DFT results

Task: estimate the r2SCAN+rVV10//rev-vdW-DF2 result for the H-transfer step from adsorbed CH₂CHO to the Ir(111) surface, CH₂CHO* → CH₂CO* + H* (remark: not checked against measurements).
Answer: reaction energy for separately adsorbed reactants and products -0.45 eV